{"formula": "trigonal ScIn3Al4N8", "sg": "P3m1", "xc": "r²SCAN", "computed largest gap near EF [eV]": 1.176, "computed energy separation between the highest filled and lowest empty states [eV]": 1.176}
{"formula": "hexagonal AgZn5", "sg": "P-62m", "case": "neutral B_i defect, supercell of 36 atoms", "xc": "PBEsol", "density of electronic states g(E) within roughly 0.4 eV on either side of the Fermi level [states/eV per atom]": 0.220}
{"formula": "monoclinic Fe2PtNi4", "sg": "Cm", "xc": "r²SCAN+rVV10", "computed band gap [eV]": 0.00}
{"formula": "trigonal Ti3Pt2NiSi3", "sg": "P3m1", "case": "(11-20) surface, 8.1 Å slab", "xc": "r²SCAN", "EA [eV]": 4.05}
{"formula": "trigonal AlSnO3", "sg": "P-31m", "case": "(11-20) surface, 7.5 Å slab", "xc": "HSE06", "remark": "doubtful: a missing or small moment may come from starting with too little spin, or none", "computed band gap [eV]": 0.00}
{"formula": "B20 RuGe", "sg": "P213", "case": "Be substituting for Ru, 25% Be", "xc": "PBEsol", "computed energy separation between the highest filled and lowest empty states [eV]": 0.075}
{"formula": "monoclinic Y4AsPSe2", "sg": "P2/m", "case": "neutral Se_As defect, supercell of 32 atoms", "xc": "r²SCAN", "average outward displacement of the defect's nearest neighbors [angstrom]": 0.047, "largest atomic shift in the host crystal [angstrom]": 0.051}
{"formula": "TaRh2Zn", "sg": "I4/mmm", "xc": "PBEsol", "density of electronic states g(E) within roughly 0.2 eV on either side of the Fermi level [states/eV per atom]": 0.317, "average Fermi velocity [10⁵ m/s]": 6.393, "isotropic shear modulus μ (Hill approximation) [GPa]": 90.59, "polycrystalline Young's modulus (Hill) [GPa]": 241.7, "second-order elastic constant C11 [GPa]": 309.4, "second-order elastic constant C12 [GPa]": 190.6}